We ran HSE06+BSE on CsLiGeF6 (P312) (-3% biaxial strain in the (0001) plane) and found that its binding energy of the lowest zero-momentum exciton is 2.872 eV, its energy of the lowest optically active exciton is 6.559 eV and its refractive index n at 589 nm with electron-hole interaction is 1.485.

We ran r²SCAN0 on ordered Ca2AsBr0.5I0.5 (No. 166) ([11-20]–[1-100] shear strain: +1.5%) and found that its calculated minimum direct energy gap is 3.309 eV.

We ran GGA-PBEsol on Ga3BNP3 (No. 38) and found that its Debye temperature from elastic constants is 549.5 K.

We ran r²SCAN+SOC on FeIr2Mg3 (No. 123) (remark: not the ground state) and found that its N(E) within ~0.2 eV of EF is 0.357 states/eV per atom, its maximum atom-resolved spin moment is 3.083 Bohr magnetons and its largest magnitude of the atomic orbital moment μL is 0.073 Bohr magnetons.

We ran r²SCAN+SOC on NbCu (No. 123) and found that its V/N is 14.8 A^3/atom.

When Fr2MoOCl5 (No. 107) is calculated with HISS, the frequency of the lowest Γ-point optical mode (negative values denote imaginary frequencies) is 22.58 cm⁻¹.

When HfPdSi (No. 62) is calculated with GGA-PBEsol (remark: without LO-TO splitting), the highest Γ-point phonon frequency is 369 cm⁻¹.

When MgTi2O4 (No. 227) (+3% (110) biaxial strain) is calculated with GGA-PBEsol, the frequency of the lowest Γ-point optical mode (negative values denote imaginary frequencies) is 174.4 cm⁻¹.

We ran SevenNet-l3i5 (machine-learned potential) on CaCuF6 (R-3) and found that its Hill-averaged shear modulus GH is 10.28 GPa, its modulus of elasticity (Hill average) is 25.15 GPa, its C11 is 25.38 GPa, its C12 is 1.09 GPa, its C13 is 14.50 GPa and its C33 is 43.22 GPa.

When ordered Sc0.25Ga0.5Al0.25N (No. 111) (-1.6% (100) biaxial strain) is calculated with GGA-PBEsol, the strain energy is 4.175 meV per atom and the direction-averaged in-plane stress σip (positive for tension) is -3.383 GPa.

When ZrTiGeS6 (No. 156) is calculated with revM06, the calculated minimum direct energy gap is 2.885 eV.

We ran GGA-PBEsol on FePt2Ni (P4/mmm) (-1.5% uniaxial strain along [001]) and found that its V/N is 13.1 A^3/atom.

We ran GGA-PBEsol on VAlB (No. 63) and found that its V/N is 10.8 A^3/atom.

We ran r²SCAN on Na2LiAg3C6 (No. 155) (+2.25% strain applied along the [11-20] axis) and found that its low-frequency dielectric constant is 5.0.

When Mg2HfO4 (No. 12) is calculated with HSE06, the calculated bandgap is 5.55 eV.

We ran r²SCAN on RbCuS (No. 139) and found that its heat of formation is -0.84 eV/atom.

We ran r²SCAN on Zn7S2Te5 (No. 160) and found that its electron effective mass is 0.17 m₀.

When RuAl2 (I4/mmm) (-2.25% uniaxial strain along [110]) is calculated with PBEsol+DMFT, the largest long-lived d-shell local moment in the paramagnetic state is 0.000 Bohr magnetons, the maximum instantaneous local moment of a d shell is 1.376 Bohr magnetons and the quasiparticle mass enhancement is 1.090.

We ran GGA-PBEsol on CsCoS2 (No. 71) (-1.2% strain applied along the [001] axis) and found that its calculated bandgap is 0.00 eV.

When LaScAl2 (No. 225) is calculated with HISS, the N(E) within ~0.2 eV of EF is 0.321 states/eV per atom and the mean Fermi speed is 5.797 10⁵ m/s.

When BaYAgS2Se (No. 63) is calculated with AM05, the calculated bandgap is 1.45 eV.

When Ba3Ti2S6 (I4/mmm) (+0.5% biaxial strain in the (001) plane) is calculated with HSE06, the maximum atom-resolved spin moment is 0.823 Bohr magnetons.

When AlGa2NAs2 (Imm2) is calculated with GAM, the V/N is 19.4 A^3/atom.

We ran GFN1-xTB (tight binding) on SiGe5 (No. 186) and found that its V/N is 23.9 A^3/atom.

When KRbH2F4 (I422) (at 8 GPa) is calculated with r²SCAN+D3(BJ)-ATM, the low-frequency dielectric constant is 5.0.

We ran SCAN+rVV10 on PbCdS2 (Amm2) and found that its V/N is 23.7 A^3/atom.

We ran r²SCAN on NbNiSi (No. 139) (cell parameters taken from ZrNiSi) and found that its average nearest-neighbor distance ⟨dNN⟩ is 2.515 Å and its mean distance d_avg of the 9 nearest atoms from the Nb site is 2.812 Å.

When ordered InP0.4As0.6 (No. 160) is calculated with r²SCAN, the hole effective mass mh* harmonically averaged over directions is 0.078 m₀.

We ran HSE06 on InBN2 (P-4m2) (+0.75% biaxial strain in the (110) plane) and found that its calculated bandgap is 1.89 eV.

We ran GGA-PBEsol on Mg2CuAl (Amm2) and found that its V/N is 17.4 A^3/atom.

We ran GGA-PBEsol on HfTaCu (I4mm) and found that its V/N is 17.0 A^3/atom.

When rubidium tellurate (No. 121) is calculated with r²SCAN+D3(BJ)-ATM, the frequency of the lowest Γ-point optical mode (negative values denote imaginary frequencies) is 40.71 cm⁻¹, the mean electronic dielectric constant ε∞ is 2.029, the static refractive index n(0) averaged over directions is 1.425 and the ne − no is -0.009.